LuBi(BO3)2 (R-3)
functional: r²SCAN
density ρ: 6.88 g cm⁻³
energy relative to competing phases: 11 meV/atom
energy of cohesion: 6.25 eV per atom

BaAs2O6 (I4122)
functional: r²SCAN
density ρ: 5.27 g cm⁻³
energy relative to competing phases: 107 meV/atom
energy of cohesion: 4.57 eV per atom